r²SCAN+SOC run on PrMnSi (space group P4/nmm), (100) surface, 3.9 Å film finished: net magnetic moment = 2.04 μB/atom
rVV10 run on TaW3S7Te (space group P3m1), As substituting for S (site 3 of 7), 1 in 28 finished: density of states within about 0.4 eV of the Fermi level = 0.318 states/eV per atom